Relaxed structures from a DFT study of interstitial O at the Ga core of the 30° Shockley partial in GaSb (F-43m)

They can include metastable forms and reference structures, such as a clean host or a free molecule. Learned potentials proposed many of the starting structures, and made any amorphous part.

The defect in the dipole's cell (Ga288OSb288), relaxed in r2SCAN:
577
Lattice="23.1983 -21.2788 1.0439 21.9976 21.2788 -0.9209 0 0 17.3492" pbc="T T T"
Sb 13.518 10.181 -0.387
Ga 31.076 11.066 -0.315
Sb 18.606 6.637 -0.197
Sb 26.13 6.624 -0.169
Ga 21.117 7.512 -0.164
Ga 28.624 7.506 -0.229
Sb 21.088 10.167 -0.173
Sb 28.592 10.157 -0.228
Ga 23.595 11.048 -0.17
Ga 16.045 11.052 -0.242
Sb 16.077 13.716 -0.21
Ga 26.095 14.589 -0.163
Ga 18.672 3.984 -0.129
Sb 23.595 13.704 -0.129
Ga 18.599 14.598 -0.133
Sb 26.123 17.245 -0.082
Sb 18.663 17.256 -0.044
Ga 21.185 18.155 -0.021
Sb 14.019 -0.482 0.148
Ga 16.461 0.449 0.056
Ga 14.037 -3.144 0.304
Ga 29.061 -3.088 0.255
Sb 31.683 -7.51 0.432
Ga 11.611 -6.827 0.501
Sb 11.629 -4.214 0.509
Sb 9.08 -7.582 0.641
Ga 34.228 -6.668 0.558
Ga 6.61 -3.13 0.774
Sb 34.451 -4.011 0.869
Sb 6.65 -0.452 0.935
Ga 4.214 0.481 1.048
Ga 36.941 -3.06 1.078
Sb 44.597 -0.457 1.185
Ga 42.12 0.446 1.252
Sb 4.566 3.122 1.306
Sb 36.958 -0.401 1.427
Ga 7.122 3.989 1.375
Sb 7.179 6.65 1.479
Ga 37.317 4.051 1.621
Sb 37.353 6.691 1.656
Ga 9.716 7.499 1.693
Sb 12.36 3.045 1.83
Sb 34.835 3.205 1.813
Ga 32.361 7.563 1.792
Sb 32.341 10.202 1.824
Ga 12.269 11.066 1.774
Ga 14.866 3.975 1.947
Sb 14.812 6.635 1.863
Sb 29.887 6.634 1.927
Sb 17.314 10.174 1.94
Ga 27.341 11.039 1.948
Sb 10.367 -0.674 2.004
Ga 29.949 3.978 1.988
Sb 22.374 6.625 2.013
Ga 17.331 7.515 1.957
Ga 24.875 7.505 2.001
Sb 24.843 10.159 1.994
Ga 19.83 11.053 1.993
Sb 19.846 13.711 2.037
Sb 27.333 13.69 1.986
Sb 32.539 -0.455 2.084
Sb 19.941 3.091 2.063
Sb 27.463 3.089 2.055
Ga 22.443 3.972 2.071
Ga 22.355 14.598 2.052
Sb 22.407 17.255 2.143
Ga 24.912 18.153 2.115
Sb 25.128 -0.454 2.201
Ga 20.095 0.443 2.237
Ga 27.619 0.435 2.153
Ga 22.764 -17.266 2.35
Sb 17.608 -0.45 2.285
Ga 12.735 0.438 2.261
Sb 20.261 -18.166 2.382
Sb 22.832 -14.61 2.43
Ga 25.343 -13.725 2.441
Ga 22.829 -6.641 2.438
Sb 22.766 -3.987 2.366
Ga 17.753 -3.103 2.393
Ga 25.267 -3.105 2.369
Ga 17.847 -13.71 2.494
Sb 17.852 -11.06 2.52
Sb 25.367 -11.067 2.472
Ga 20.35 -10.177 2.472
Ga 27.883 -10.188 2.519
Sb 20.328 -7.524 2.455
Sb 27.876 -7.529 2.492
Ga 15.314 -6.662 2.535
Sb 15.272 -4.008 2.481
Sb 30.338 -3.985 2.48
Ga 30.394 -6.645 2.58
Ga 10.338 -3.263 2.615
Sb 32.943 -11.1 2.687
Ga 12.849 -10.222 2.66
Sb 12.835 -7.58 2.693
Ga 32.827 -3.044 2.671
Ga 34.818 0.69 2.657
Sb 35.5 -7.538 2.776
Ga 7.826 -6.713 2.827
Sb 7.843 -4.07 2.888
Ga 38.036 -6.677 3.008
Ga 8.111 0.453 2.994
Sb 38.182 -4.022 3.181
Ga 40.696 -3.125 3.22
Sb 3.051 -0.457 3.222
Ga 0.578 0.457 3.29
Sb 40.903 -0.466 3.416
Ga 38.435 0.4 3.512
Sb 8.432 3.068 3.53
Sb 38.543 3.089 3.735
Ga 36.111 7.557 3.844
Ga 10.998 3.882 3.923
Sb 10.996 6.572 3.895
Ga 33.627 4.162 3.97
Sb 33.59 6.772 3.971
Ga 13.52 7.486 4.012
Sb 13.528 10.161 3.968
Ga 31.093 11.055 4.017
Sb 31.209 3.084 4.137
Sb 18.599 6.629 4.142
Ga 28.634 7.518 4.101
Sb 28.598 10.169 4.105
Ga 16.05 11.046 4.105
Sb 16.076 13.71 4.149
Sb 16.15 3.089 4.159
Sb 23.711 3.088 4.249
Ga 18.665 3.973 4.212
Ga 26.202 3.971 4.217
Sb 26.14 6.626 4.164
Ga 21.11 7.509 4.174
Sb 21.088 10.165 4.163
Ga 23.595 11.05 4.166
Sb 23.606 13.708 4.207
Ga 18.599 14.59 4.217
Ga 26.109 14.598 4.172
Ga 31.283 0.398 4.261
Sb 18.689 17.246 4.341
Sb 26.16 17.257 4.252
Ga 21.194 18.153 4.343
Sb 28.807 -0.455 4.373
Sb 21.391 -0.45 4.39
Ga 16.291 0.445 4.424
Ga 23.876 0.437 4.362
Sb 23.998 -18.159 4.512
Ga 26.52 -17.26 4.527
Ga 21.505 -3.102 4.524
Sb 13.79 -0.477 4.543
Ga 19.025 -17.27 4.573
Sb 19.084 -14.613 4.644
Sb 26.595 -14.604 4.614
Ga 21.583 -13.723 4.607
Sb 21.598 -11.067 4.638
Ga 24.104 -10.183 4.637
Sb 24.086 -7.528 4.617
Ga 26.596 -6.65 4.644
Ga 19.075 -6.645 4.625
Sb 19.015 -3.992 4.558
Sb 26.532 -3.996 4.564
Ga 14.009 -3.126 4.644
Ga 29.035 -3.099 4.606
Ga 29.119 -13.725 4.68
Sb 29.157 -11.061 4.703
Ga 16.604 -10.183 4.7
Sb 16.582 -7.534 4.689
Sb 14.119 -11.088 4.794
Ga 31.684 -10.182 4.828
Sb 31.7 -7.505 4.773
Ga 11.547 -6.652 4.847
Sb 34.266 -3.893 4.837
Ga 34.225 -6.581 4.889
Sb 11.523 -3.982 4.862
Sb 9.073 -7.575 4.977
Ga 6.671 -3.142 5.105
Sb 6.917 -0.476 5.212
Ga 34.9 0.693 5.169
Ga 36.843 -3.078 5.288
Ga 4.417 0.454 5.34
Sb 44.52 -0.457 5.563
Ga 42.044 0.452 5.646
Sb 4.594 3.112 5.633
Sb 37.19 -0.456 5.697
Ga 7.137 3.981 5.694
Sb 7.191 6.645 5.804
Ga 37.344 4.059 5.918
Sb 37.363 6.697 5.99
Ga 9.724 7.498 6.024
Sb 34.874 3.196 6.063
Ga 12.26 11.09 6.099
Sb 12.321 3.024 6.188
Sb 14.803 6.61 6.211
Ga 32.353 7.574 6.172
Sb 32.339 10.211 6.18
Ga 14.848 3.945 6.295
Ga 29.937 3.983 6.281
Sb 22.376 6.626 6.347
Sb 29.879 6.639 6.263
Ga 17.324 7.5 6.299
Ga 24.876 7.505 6.331
Sb 17.315 10.16 6.281
Sb 24.842 10.158 6.329
Ga 19.832 11.042 6.333
Ga 27.338 11.038 6.284
Sb 27.327 13.687 6.329
Sb 32.737 -0.382 6.382
Sb 19.945 3.092 6.398
Sb 27.453 3.09 6.392
Ga 22.445 3.973 6.406
Sb 19.854 13.699 6.377
Ga 22.363 14.593 6.388
Ga 24.933 18.159 6.447
Ga 20.118 0.443 6.53
Ga 27.572 0.436 6.532
Sb 22.433 17.25 6.484
Sb 17.64 -0.455 6.554
Sb 25.092 -0.456 6.565
Sb 20.251 -18.162 6.729
Ga 22.758 -17.263 6.694
Sb 22.758 -3.989 6.709
Ga 17.753 -3.107 6.716
Ga 25.256 -3.106 6.709
Sb 22.828 -14.607 6.77
Ga 17.855 -13.705 6.827
Ga 25.338 -13.715 6.781
Sb 25.369 -11.058 6.809
Ga 20.351 -10.176 6.813
Sb 20.324 -7.523 6.798
Sb 27.886 -7.516 6.827
Ga 22.824 -6.642 6.779
Sb 15.274 -4.012 6.8
Sb 30.372 -3.956 6.802
Ga 12.568 0.42 6.763
Sb 17.854 -11.056 6.86
Ga 27.886 -10.177 6.859
Ga 15.32 -6.665 6.86
Ga 30.405 -6.621 6.908
Ga 32.887 -3.01 6.879
Sb 32.945 -11.101 7.024
Ga 12.849 -10.224 6.96
Sb 12.838 -7.584 6.957
Sb 35.482 -7.509 7.096
Ga 10.308 -3.259 7.141
Ga 7.821 -6.723 7.171
Ga 38.011 -6.653 7.35
Sb 7.819 -4.084 7.262
Sb 38.06 -3.989 7.477
Ga 40.604 -3.115 7.54
Sb 3.111 -0.45 7.486
Ga 7.938 0.479 7.501
Ga 0.635 0.459 7.572
Sb 10.29 -0.667 7.753
Sb 40.772 -0.45 7.804
Sb 8.393 3.091 7.887
Ga 38.284 0.484 7.951
Sb 38.512 3.143 8.085
Sb 10.985 6.58 8.236
Ga 36.109 7.566 8.178
Ga 10.977 3.895 8.273
Ga 33.638 4.013 8.28
Sb 33.624 6.67 8.295
Ga 13.511 7.497 8.345
Sb 13.521 10.174 8.293
Ga 28.618 7.516 8.433
Sb 28.59 10.164 8.44
Ga 16.046 11.052 8.435
Ga 31.075 11.068 8.356
Ga 31.399 0.484 8.521
Sb 16.171 3.084 8.497
Sb 31.17 3.128 8.462
Ga 18.673 3.982 8.548
Sb 18.608 6.634 8.482
Sb 26.127 6.626 8.502
Ga 21.118 7.51 8.512
Sb 21.091 10.165 8.505
Ga 23.597 11.046 8.506
Sb 16.074 13.716 8.472
Ga 18.598 14.595 8.543
Ga 26.097 14.588 8.514
Sb 23.703 3.086 8.587
Ga 26.195 3.974 8.553
Sb 23.598 13.702 8.55
Sb 26.129 17.244 8.6
Sb 18.664 17.253 8.642
Sb 21.331 -0.451 8.739
Sb 28.906 -0.441 8.67
Ga 16.462 0.447 8.732
Ga 23.818 0.434 8.71
Ga 21.185 18.154 8.661
Sb 24.012 -18.159 8.843
Sb 14.019 -0.482 8.823
Ga 19.019 -17.266 8.919
Ga 26.532 -17.262 8.853
Sb 26.6 -14.605 8.942
Ga 21.58 -13.722 8.948
Sb 18.997 -3.989 8.898
Sb 26.544 -3.984 8.892
Ga 21.488 -3.102 8.862
Ga 29.053 -3.091 8.925
Sb 19.078 -14.609 8.985
Ga 29.126 -13.734 9.011
Sb 21.602 -11.065 8.976
Sb 29.158 -11.067 9.037
Ga 16.593 -10.185 9.038
Ga 24.107 -10.18 8.975
Sb 16.566 -7.533 9.03
Sb 24.093 -7.524 8.952
Ga 19.06 -6.643 8.965
Ga 26.603 -6.641 8.977
Ga 14.037 -3.144 8.978
Sb 14.095 -11.064 9.131
Sb 31.692 -7.502 9.107
Sb 34.234 -3.875 9.096
Ga 31.681 -10.18 9.162
Ga 11.611 -6.827 9.175
Ga 34.211 -6.562 9.215
Sb 11.629 -4.214 9.183
Sb 9.08 -7.58 9.314
Ga 6.615 -3.13 9.453
Ga 36.778 -3.037 9.633
Sb 6.652 -0.452 9.612
Ga 4.216 0.482 9.726
Sb 44.596 -0.457 9.863
Ga 42.118 0.446 9.932
Sb 4.567 3.123 9.982
Sb 36.938 -0.389 10.086
Ga 7.122 3.989 10.051
Sb 7.179 6.651 10.153
Ga 37.317 4.058 10.294
Sb 37.354 6.696 10.33
Ga 9.716 7.5 10.367
Ga 12.258 11.094 10.429
Sb 12.361 3.044 10.506
Sb 34.83 3.228 10.481
Sb 14.814 6.633 10.539
Ga 32.36 7.571 10.462
Sb 32.342 10.208 10.496
Ga 14.868 3.974 10.623
Ga 29.928 4.012 10.64
Sb 29.879 6.659 10.591
Ga 17.331 7.517 10.634
Sb 17.314 10.176 10.617
Ga 27.343 11.038 10.623
Sb 10.369 -0.675 10.68
Sb 19.942 3.091 10.74
Sb 27.455 3.094 10.722
Ga 22.444 3.971 10.747
Sb 22.376 6.624 10.689
Ga 24.877 7.505 10.676
Sb 24.845 10.157 10.67
Ga 19.83 11.053 10.67
Sb 19.843 13.711 10.714
Sb 27.335 13.688 10.662
Ga 22.354 14.597 10.728
Sb 32.513 -0.419 10.767
Ga 27.6 0.439 10.814
Sb 22.404 17.253 10.822
Ga 24.91 18.152 10.794
Sb 25.114 -0.452 10.868
Ga 12.737 0.437 10.936
Ga 20.095 0.442 10.912
Ga 22.765 -17.265 11.026
Sb 22.76 -3.987 11.037
Ga 25.258 -3.103 11.035
Sb 17.609 -0.45 10.961
Sb 20.262 -18.167 11.06
Sb 22.832 -14.61 11.105
Ga 25.343 -13.724 11.116
Sb 25.367 -11.066 11.146
Ga 20.35 -10.176 11.147
Sb 20.328 -7.523 11.129
Ga 22.828 -6.641 11.112
Sb 30.341 -3.973 11.134
Ga 17.753 -3.103 11.069
Ga 17.848 -13.707 11.169
Sb 17.853 -11.057 11.195
Ga 27.882 -10.185 11.192
Sb 27.873 -7.526 11.163
Ga 15.315 -6.661 11.21
Ga 30.387 -6.633 11.242
Sb 15.273 -4.007 11.156
Ga 32.847 -3.043 11.152
Ga 12.85 -10.219 11.334
Ga 10.341 -3.264 11.291
Ga 34.806 0.717 11.315
Sb 32.942 -11.099 11.36
Sb 12.836 -7.577 11.368
Sb 35.48 -7.507 11.417
Ga 7.829 -6.714 11.502
Sb 7.847 -4.071 11.565
Ga 38.009 -6.649 11.67
Ga 8.113 0.453 11.67
Sb 38.055 -3.989 11.786
Ga 40.607 -3.129 11.86
Sb 3.05 -0.458 11.898
Ga 0.577 0.455 11.966
Sb 40.881 -0.472 12.085
Ga 38.411 0.39 12.195
Sb 8.433 3.069 12.205
Sb 38.535 3.085 12.408
Ga 36.112 7.563 12.518
Ga 10.999 3.884 12.598
Ga 33.624 4.182 12.64
Sb 10.995 6.575 12.568
Sb 33.589 6.788 12.644
Sb 13.519 10.177 12.627
Ga 13.516 7.499 12.681
Ga 31.095 11.054 12.694
Sb 16.152 3.089 12.835
Sb 31.185 3.148 12.786
Sb 18.6 6.63 12.818
Sb 26.141 6.626 12.84
Ga 28.634 7.52 12.779
Sb 21.089 10.165 12.839
Sb 28.599 10.17 12.782
Ga 23.596 11.049 12.842
Ga 16.04 11.063 12.773
Sb 16.059 13.73 12.811
Ga 26.11 14.595 12.848
Ga 31.217 0.492 12.887
Sb 23.713 3.088 12.925
Ga 18.666 3.974 12.888
Ga 26.203 3.972 12.893
Ga 21.112 7.509 12.85
Sb 23.607 13.707 12.882
Ga 18.584 14.598 12.886
Sb 26.161 17.254 12.928
Sb 28.782 -0.447 13.031
Ga 23.876 0.437 13.038
Sb 18.635 17.256 12.989
Ga 21.156 18.152 13.004
Sb 21.391 -0.45 13.066
Ga 16.293 0.445 13.1
Sb 23.997 -18.16 13.188
Ga 19.017 -17.272 13.246
Ga 26.519 -17.261 13.202
Sb 19.018 -3.992 13.235
Sb 26.527 -3.992 13.225
Ga 21.508 -3.102 13.201
Sb 13.792 -0.476 13.218
Sb 19.082 -14.614 13.318
Sb 26.593 -14.604 13.289
Ga 21.581 -13.724 13.282
Sb 21.598 -11.067 13.313
Ga 24.104 -10.183 13.311
Sb 24.087 -7.527 13.291
Ga 19.076 -6.644 13.3
Ga 26.597 -6.647 13.317
Ga 14.011 -3.125 13.32
Ga 29.026 -3.095 13.26
Ga 29.117 -13.725 13.355
Sb 29.153 -11.061 13.376
Ga 16.606 -10.179 13.374
Sb 16.584 -7.531 13.364
Sb 31.689 -7.504 13.436
Sb 34.224 -3.884 13.351
Sb 14.121 -11.083 13.468
Ga 31.678 -10.181 13.498
Ga 11.549 -6.652 13.523
Ga 34.202 -6.559 13.526
Sb 11.525 -3.982 13.537
Sb 9.075 -7.576 13.653
Ga 6.671 -3.143 13.78
Ga 34.877 0.719 13.823
Sb 6.917 -0.476 13.886
Ga 36.767 -3.071 13.95
Ga 4.417 0.453 14.014
Sb 44.509 -0.458 14.233
Ga 42.03 0.447 14.314
Sb 4.595 3.111 14.308
Sb 37.147 -0.455 14.374
Ga 7.137 3.981 14.368
Sb 7.191 6.646 14.477
Ga 37.342 4.065 14.589
Sb 34.87 3.211 14.73
Sb 37.364 6.701 14.664
Ga 9.723 7.5 14.697
Ga 12.255 11.101 14.763
Sb 12.321 3.026 14.862
Sb 14.8 6.618 14.881
Sb 29.88 6.643 14.944
Ga 32.354 7.574 14.852
Sb 17.31 10.168 14.948
Sb 32.34 10.211 14.859
Sb 32.656 -0.287 14.951
Ga 14.847 3.952 14.968
Ga 29.937 3.988 14.967
Sb 22.378 6.625 15.023
Ga 17.321 7.507 14.97
Ga 24.879 7.503 15.009
Sb 24.843 10.156 15.005
Ga 19.828 11.047 15.004
Ga 27.341 11.034 14.963
Sb 19.847 13.706 15.044
Sb 27.328 13.683 15.005
Sb 19.948 3.092 15.074
Sb 27.455 3.091 15.069
Ga 22.448 3.972 15.083
Ga 22.358 14.595 15.058
Sb 22.416 17.252 15.143
Ga 24.921 18.158 15.114
Sb 17.643 -0.455 15.231
Sb 25.093 -0.456 15.242
Ga 20.122 0.443 15.208
Ga 27.571 0.437 15.204
Ga 32.78 -2.895 15.283
Sb 20.244 -18.166 15.401
Ga 22.752 -17.265 15.368
Sb 22.825 -14.609 15.445
Sb 22.766 -3.988 15.385
Ga 17.756 -3.107 15.392
Ga 25.267 -3.107 15.384
Ga 12.568 0.421 15.437
Ga 17.855 -13.702 15.501
Ga 25.335 -13.717 15.456
Sb 17.855 -11.054 15.535
Sb 25.367 -11.059 15.484
Ga 20.352 -10.174 15.488
Ga 27.884 -10.178 15.533
Sb 20.327 -7.522 15.473
Sb 27.885 -7.517 15.502
Ga 15.321 -6.665 15.535
Ga 22.827 -6.641 15.454
Sb 15.277 -4.012 15.476
Sb 30.338 -3.954 15.457
Ga 12.85 -10.224 15.636
Sb 12.839 -7.584 15.633
Ga 30.403 -6.619 15.573
Sb 32.942 -11.099 15.694
Sb 35.477 -7.496 15.739
Ga 7.821 -6.725 15.846
Ga 10.308 -3.259 15.815
Sb 7.819 -4.086 15.937
Ga 38.005 -6.639 16.023
Sb 38.022 -3.977 16.144
Ga 40.574 -3.114 16.208
Sb 3.107 -0.45 16.157
Ga 0.63 0.457 16.241
Ga 7.938 0.48 16.175
Sb 10.29 -0.667 16.427
Sb 40.761 -0.451 16.476
Ga 38.272 0.477 16.619
Sb 8.393 3.091 16.561
O 33.95 -2.941 16.681
Sb 38.504 3.138 16.757
Ga 10.977 3.896 16.947
Sb 10.985 6.582 16.91
Ga 36.109 7.564 16.854
Ga 33.643 4.004 16.96
Sb 33.625 6.662 16.974
Ga 13.51 7.503 17.017
Sb 31.177 3.113 17.144
Ga 31.404 0.466 17.181
Sb 16.17 3.087 17.17
Ga 26.201 3.971 17.234
Sb 28.908 -0.441 17.347
Sb 23.708 3.085 17.265
Sb 21.337 -0.451 17.417
Ga 23.826 0.432 17.391
Sb 24.009 -18.161 17.515
Ga 26.53 -17.264 17.526
Ga 21.495 -3.102 17.538
Ga 19.012 -17.27 17.591
Sb 26.598 -14.608 17.616
Ga 21.578 -13.724 17.622
Sb 24.096 -7.524 17.628
Ga 19.061 -6.643 17.639
Sb 19.002 -3.989 17.574
Sb 26.553 -3.985 17.574
Sb 19.076 -14.612 17.659
Ga 29.124 -13.738 17.685
Sb 21.602 -11.066 17.651
Sb 29.154 -11.072 17.712
Ga 16.593 -10.185 17.713
Ga 24.107 -10.18 17.651
Sb 16.567 -7.534 17.705
Ga 26.606 -6.642 17.655
Sb 14.096 -11.066 17.806
Ga 31.677 -10.188 17.835
